{"compound": "Pt2FeRe", "space_group": "No. 139", "method": "r2SCAN", "formation energy [eV atom⁻¹]": -0.07}
{"compound": "AgCo2Zr", "space_group": "No. 51", "method": "r2SCAN", "formation energy [eV atom⁻¹]": -0.07}
{"compound": "CrMg2O4", "space_group": "No. 227", "method": "r2SCAN", "formation energy [eV atom⁻¹]": -2.59}
{"compound": "InAuMgSe2", "space_group": "No. 156", "method": "r2SCAN+rVV10", "formation energy [eV atom⁻¹]": -0.64}
{"compound": "Sn2SbO6", "space_group": "Cc", "method": "r2SCAN+rVV10", "formation energy [eV atom⁻¹]": -1.80}
{"compound": "CaNi4P2", "space_group": "P42/mnm", "method": "r2SCAN", "formation energy [eV atom⁻¹]": -0.72}
{"compound": "ZrFe2S7", "space_group": "No. 31", "method": "r2SCAN+rVV10", "formation energy [eV atom⁻¹]": -0.71}
{"compound": "AgLaSb2O5", "space_group": "No. 29", "method": "r2SCAN+rVV10", "formation energy [eV atom⁻¹]": -1.96}
{"compound": "Fe2CuO4", "space_group": "No. 2", "experimental value": "Fe2CuO4 (phase not stated): formation enthalpy -966.5 kJ/mol (298 K)", "method": "r2SCAN+U", "formation energy [eV atom⁻¹]": -1.37}
{"compound": "La6Gd2O11", "space_group": "P63/mmc", "method": "r2SCAN", "formation energy [eV atom⁻¹]": -3.53}
{"compound": "Co5Ni", "space_group": "P-3m1", "method": "r2SCAN", "formation energy [eV atom⁻¹]": 0.01}
{"compound": "Al3CaP3", "space_group": "No. 160", "method": "r2SCAN", "formation energy [eV atom⁻¹]": -0.83}
{"compound": "Fe2BP", "space_group": "No. 4", "method": "r2SCAN", "formation energy [eV atom⁻¹]": -0.04}
{"compound": "WAlBaNaO6", "space_group": "No. 186", "method": "r2SCAN", "formation energy [eV atom⁻¹]": -2.72}
{"compound": "AlLa2O4", "space_group": "No. 194", "method": "r2SCAN", "formation energy [eV atom⁻¹]": -3.19}
{"compound": "ordered In0.5Al0.5Se", "space_group": "No. 122", "method": "r2SCAN+rVV10", "formation energy [eV atom⁻¹]": -0.70}
{"compound": "ZnCo2Ti", "space_group": "No. 225", "method": "r2SCAN", "formation energy [eV atom⁻¹]": -0.29}
{"compound": "TmPtScO5", "space_group": "C2/c", "method": "r2SCAN", "formation energy [eV atom⁻¹]": -2.69}
{"compound": "CoGeMoSe6", "space_group": "No. 1", "method": "r2SCAN+rVV10", "formation energy [eV atom⁻¹]": -0.40}
{"compound": "BiGa3O6", "space_group": "Pna21", "method": "r2SCAN+rVV10", "formation energy [eV atom⁻¹]": -1.85}
{"compound": "Ti3Y2B2", "space_group": "No. 10", "method": "r2SCAN", "formation energy [eV atom⁻¹]": -0.45}
{"compound": "Nb4In5Sn3", "space_group": "Amm2", "method": "r2SCAN", "formation energy [eV atom⁻¹]": -0.06}
{"compound": "BiTa3", "space_group": "No. 123", "method": "r2SCAN+rVV10", "formation energy [eV atom⁻¹]": 0.02}
{"compound": "Y4Rh7Ge6", "space_group": "C2/m", "method": "r2SCAN", "formation energy [eV atom⁻¹]": -0.94}